{"formula": "CaP2", "sg": "P21/m", "xc": "PBEsol", "theoretical band gap [eV]": 0.00}
{"formula": "Sr4Bi2O", "sg": "P2_1/m, no. 11", "case": "neutral vacant Sr site (site 2 of 3), 28-atom host supercell, chemical potentials taken from the elemental phases", "xc": "r²SCAN", "formation energy [eV]": 3.62}
{"formula": "TlCdSbCl6", "sg": "P312", "case": "neutral H interstitial, 27-atom cell", "xc": "TASK", "theoretical gap between filled and empty levels [eV]": 2.035}
{"formula": "Co6Ge2Si", "sg": "P-62m", "xc": "r²SCAN", "volume [Å³ per atom]": 11.3}